Computed values

r2SCAN ΔSCF on r2SCAN+rVV10 geometries predicts that an N atom (in a molecule with no bond to the surface; bonded to 2 N; accepting an H bond from N) of intact adsorbed benzotriazole on NH2/NH-terminated β-Si3N4(0001) with 6.0 NH2 nm⁻² and 6.0 NH nm⁻² (adsorbate coverage of 0.67 per nm²) (remark: not checked against measurements) has a core-level N 1s binding-energy shift (relative to N bonded to 2 N in gaseous benzotriazole) of -1.69 eV, an initial-state part of the N 1s shift (relative to N bonded to 2 N in gaseous benzotriazole) of -0.72 eV and a final-state (screening) part of the N 1s shift (relative to N bonded to 2 N in gaseous benzotriazole) of -0.97 eV.

PBEsol ΔSCF on r2SCAN+rVV10 geometries gives an N atom (in C7H11HfN; bonded to 2 C and Hf, and to Hf of the surface) of the adsorbed product of the step O-H* + O-Hf(C5H5)(NMe2)2* → (O)2Hf(C5H5)(NMe2)* + HNMe2 (earlier: HfCp(NMe2)3 binds at O-H and loses NMe2 as HNMe2) on hydroxylated monoclinic HfO2 (001) facet with 7.6 μ-OH groups per nm² (adsorbate coverage of 0.95 per nm²) (remark: not checked against measurements; the product may have lower forms) a N 1s CLS referenced to N bonded to 2 C and Hf in free CpHf(NMe2)3, average of 3 like atoms of 0.03 eV.

HSE06 ΔSCF on r2SCAN+rVV10 geometries gives an N atom (in C2H6N; bonded to 2 C, and to Ge of the surface) of the adsorbed product of the step Zr(NMe2)4 → Zr(NMe2)3* + NMe2* on bare Ge(100) in the p(2×2) buckled-dimer reconstruction (adsorbate coverage of 0.78 per nm²) (remark: not checked against measurements; the product may have lower forms) a ΔE_b(N 1s) vs. gas-phase Zr[N(CH3)2]4 (N bonded to 2 C and Zr) of -0.29 eV.

PBEsol ΔSCF on HSE06 geometries gives an N atom (bonded to 1 N at 1.51 Å and 2 Si at 1.80 to 1.90 Å; 3.1 Å from the defect's centre; 2.2 Å into the amorphous Si3N4 from the interface at the N face (000-1) of Al0.25Ga0.75N) at an N dangling bond (backed by two Ga and one Al) (charge +1; 0.6 Å into the Al0.25Ga0.75N from the interface at the N face (000-1) of Al0.25Ga0.75N) in a stack of slab of Al0.25Ga0.75N with Si3N4-covered polar faces (remark: atoms' shifts narrowly missed their lab check; one small model of the interface; the defect has rebonded away from its first site) a N 1s CLS vs. the same atom with the defect absent of 3.00 eV, an initial-state contribution to the N 1s core-level shift relative to the same atom without the defect of 3.05 eV and a final-state (screening) contribution to the N 1s binding energy shift relative to the same atom in the defect-free structure of -0.05 eV.

PBEsol ΔSCF on r2SCAN+rVV10 geometries gives an N atom (in C2H8N, which has no bond to the surface; bonded to 2 H and 2 C; donating 2 H bonds to O) of reacted HNMe2 (turned into C2H8N (with H from the slab, with no bond to the surface)) on OH/H2O-terminated AlN(0001) (3:1, one adsorbate on each top Al atom) (adsorbate coverage of 1.00 per nm²) (remark: not checked against measurements; the slab has an unscreened polarization field; the surface is metastable, as it has a lower form; other products may be lower) a N 1s core-level binding energy shift relative to N bonded to H and 2 C in HNMe2 vapor of 1.36 eV.

r2SCAN ΔSCF on r2SCAN+rVV10 geometries predicts that an N atom (bonded to 2 C and Al; accepting an H bond from O; one of 3 alike) of intact adsorbed Al(NMe2)3 on hydroxylated (0001) surface of α-Al2O3 with a bridging OH density of 15.3 nm⁻² (adsorbate coverage of 0.73 per nm²) (remark: not checked against measurements) has a N 1s ΔBE vs. N bonded to 2 C and Al in the gas-phase TDMAA monomer of -1.72 eV, an initial-state part of the N 1s shift (relative to N bonded to 2 C and Al in gaseous Al(NMe2)3) of -0.94 eV and a final-state (screening) part of the N 1s shift (relative to N bonded to 2 C and Al in gaseous Al(NMe2)3) of -0.78 eV.

HSE06 ΔSCF on r2SCAN+rVV10 geometries predicts that an N atom (in a molecule with no bond to the surface; bonded to 2 C and Zr; one of 4 alike) of intact adsorbed Zr(NEtMe)4 on α-cristobalite SiO2(101) surface with 2.4 OSi(CH3)3 and 2.4 OH groups per nm² (adsorbate coverage of 0.61 per nm²) (remark: not checked against measurements; one of several forms of this termination) has a N 1s CLS vs. N bonded to 2 C and Zr in gaseous tetrakis(ethylmethylamido)zirconium(IV) of -0.78 eV.

PBEsol ΔSCF on r2SCAN geometries gives the In_Ga–Li_Ga center in gallium nitride (GaN) (charge -2, atom: N with 2 Ga at 1.87 Å, 1 Li at 2.00 Å and 1 In at 2.06 Å, 2.0 Å from the defect) (remark: such values missed their lab check) a binding-energy shift of the N 1s photoemission peak from its position in the defect-free material of -1.85 eV.

PBEsol ΔSCF on r2SCAN+rVV10 geometries predicts that an N atom (in C2H6N; bonded to 2 C, and to 2 Mo of the surface) of the adsorbed product of the step Ta(NMe2)5 → Ta(NMe2)4* + NMe2* on bare Mo(110) (coverage 0.89 per nm²) (remark: not checked against measurements; the product may have lower forms) has a core-level N 1s binding-energy shift (relative to N bonded to 2 C and Ta in gaseous Ta(NMe2)5, a mean over 5 such atoms, after adding the adsorbate-free surface's work function) of 0.46 eV.

PBEsol ΔSCF on HSE06 geometries gives an N atom (bonded to 1 H at 1.02 Å and 2 Si at 1.71 to 1.75 Å; 3.2 Å from the defect's centre; 2.2 Å into the amorphous Si3N4 from the interface at the N face (000-1) of GaN) at an N vacancy (charge +3; 5.3 Å into the amorphous Si3N4 from the interface at the N face (000-1) of GaN) in a stack of slab of GaN with Si3N4-covered polar faces (remark: atoms' shifts narrowly missed their lab check; one small model of the interface; includes a wider rearrangement of the stack; includes this model's interface dipole) a N 1s BE shift (reference: mean line position inside defect-free GaN) of 0.97 eV, an initial-state contribution to the N 1s core-level shift relative to the mean line position inside defect-free GaN of 0.03 eV and a N 1s final-state shift vs. the average peak position in the interior of the pristine GaN of 0.94 eV.

r2SCAN ΔSCF on HSE06 geometries predicts that an N atom (bonded to 4 Ga at 1.92 to 1.97 Å; 3.2 Å from the defect's centre; 6.1 Å into the GaN from the interface at the N face (000-1) of GaN) at an N vacancy (charge -1; 6.2 Å into the GaN from the interface at the N face (000-1) of GaN) in a stack of pseudomorphic Al0.25Ga0.75N on GaN(0001) (remark: atoms' shifts narrowly missed their lab check; one small model of the interface; the alloy is an ordered stand-in) has a N 1s BE shift (reference: mean line position inside defect-free GaN) of -0.60 eV.

r2SCAN ΔSCF on HSE06 geometries gives an N atom (bonded to 4 Ga at 1.94 to 2.06 Å; 2.3 Å from the defect's centre; 1.4 Å into the GaN from the interface at the Ga face (0001) of GaN) at interstitial H (charge -1; 2.7 Å into the GaN from the interface at the Ga face (0001) of GaN) in a stack of Al2O3 on (0001) GaN (remark: atoms' shifts narrowly missed their lab check; one small model of the interface; the glass has partly ordered) a N 1s BE shift (reference: mean line position inside defect-free GaN) of -0.48 eV.